Ag substituting for W in amorphous W50Si20N30, unweighted average over sites
functional: RPBE on r2SCAN geometries
remark: not checked against measurements; a learned potential made the glass; some hops end in hardly any well; only 2 sites gave a value; sites were chosen for an easy hop of the host's atom
Em (hop into adjacent W vacancy): 0.28 eV

MgZnO2 (Pmc21) with In on 3.12% of the Mg sites (6.6×10²⁰ cm⁻³), ordered alloy, periodic array of neutral dopants, at the undoped r2SCAN lattice, no spin-orbit coupling
functional: LAK on r2SCAN geometries
remark: not checked against measurements
number of conduction electrons per impurity atom: 1

reaction Ru(Me-amd)2(CO)2* → Ru(CH3NC(CH3)NCH2)(Me-amd)(CO)2* + H* on Ru(10-15) precovered with 5.9 CO per nm², 1.69 nm² cell, Me-amd: N,N'-dimethylacetamidinate
functional: optB88-vdW//rev-vdW-DF2
remark: the same calculation in rev-vdW-DF2 missed its lab check on clean surfaces' barriers; it binds differently on the clean surface
transition-state energy relative to that on the clean surface, both referenced to the gas phase: 0.59 eV

monolayer SnGeSSe adopting the SnS structure, with Ge and Se located above Sn and S, whole-cell coherent switching, frozen lattice
functional: r2SCAN+rVV10
remark: not checked against measurements
energy barrier for polarization reversal: 253.68 meV per 4-atom cell

reaction H2* + Cl* → HCl* + H* on Al/Cu-terminated θ-CuAl2(101)
functional: harmonic transition-state theory on rev-vdW-DF2
remark: this method missed its lab check on barriers
log10 k_fwd (s⁻¹ per site, unit coverages) at 200 °C: -2.7
log10 k_fwd (s⁻¹ per site, unit coverages) at 300 °C: -0.6
log10 k_fwd (s⁻¹ per site, unit coverages) at 400 °C: 0.9
log10 of the reverse rate constant in s⁻¹ at 300 °C, per site at unit coverages: 11.0

Th diffusion along the coincidence interface of Ir(111) with bcc Ta(110), matched at 6:5 surface cells, rotated by 19.5°, Ta strained by 0.8% and -1.3%
functional: PBEsol
remark: the same calculation in r2SCAN missed its lab check; an idealized interface; may depend on the cell's width
activation energy for diffusion along [-101] (including any defect formation energy): 2.55 eV
activation energy for diffusion along [1-21] (including any defect formation energy): 2.55 eV
activation energy in the easiest direction minus the bulk value: -0.83 eV
ΔQ + E_seg for the direction of lowest activation energy, with ΔQ = Qgb − Q_bulk: -1.57 eV

gas-phase protolysis WH2Cp2 + CH3SH → WH2(CH3S)Cp + CpH
functional: ωB97X-D3(BJ)
298 K reaction entropy at 1 bar: 24.2 J/(mol K)
vibrational zero-point term in ΔrH: -0.3 kJ mol⁻¹

Si on Ga's site with added H near the interface of Al2O3 on GaN(0001), at a depth of 6.1 Å in GaN, measured from interface 1 between its Ga face (0001) and Al2O3
functional: HISS
remark: one site in one model; the passivant doesn't stay bonded at the defect; not checked against measurements
energy of reaction for passivation, with the atomic chemical potential fixed by H2 molecules and EF at the centre of the GaN band gap (negative if energy is released): 1.17 eV

AlAs4In3 (P-43m), substitutional bismuth impurity at the aluminum site, alloy with ordered site occupancies
functional: r2SCAN+rVV10 with HSE06 band edges
zero-phonon line energy E_ZPL for capture of a hole by the defect with charge 0: 0.65 eV
reorganization energy for hole capture by the q = 0 defect: 0.10 eV
emission bandwidth at 300 K for hole capture by a center of charge 0: 0.17 eV

h-BN, magnesium on the boron site (MgB), at the measured lattice, charge 0, spin 1/2, about C1 symmetry, nucleus: N with 3 B at 1.44 to 1.45 Å, 2.4 Å from the atom with the most spin, mean of 2 alike
functional: HSE06
isotropic ¹⁴N hfcc: 8.89 MHz
¹⁴N anisotropic hyperfine constant b (A∥ = a + 2b): 2.49 MHz
local spin population from Voronoi analysis: 0.039 electrons
s contribution to the site's PAW-sphere spin magnetisation: 0.004 electrons
PAW-sphere p spin population of the atom: 0.030 electrons

AlN(0001) with 0.75 ML NH2 and 0.25 ML NH3 on top Al sites, recoil ejection of Al(NH2) from the surface, Al(NH2) launched as a whole along the outward normal, its Al having 3 bonds to surface N and lying 2.42 Å below the outermost atom, 1.00 nm² surface cell, T = 0 K
functional: PBEsol on r2SCAN geometries
remark: not checked against measurements
frozen-geometry removal energy E_rem of neutral Al(NH2): 9.66 eV

Ta(CH3)3(NH2)Cl2* decomposition to Ta(CH3)3Cl2* and NH2* over the N-terminated (10-11) facet of epsilon-TaN
functional: rev-vdW-DF2
remark: the barrier may be too low, as DFT didn't follow the whole path
Ta-N bond length in the transition state (breaking bond): 3.03 angstrom
ν_imag of the transition state (magnitude, slab frozen): 25 cm-1
net Bader charge of the adsorbate at the transition state: -0.99 e
ZPVE correction to the forward barrier height: -0.03 eV